Calculated properties

[hybrid DFT (HSE06)] Mn2LaSr2O7 (I4mm): calculated gap of one spin = 3.97 eV
[hybrid DFT (HSE06)] MnOF (Pm): calculated gap of one spin = 3.47 eV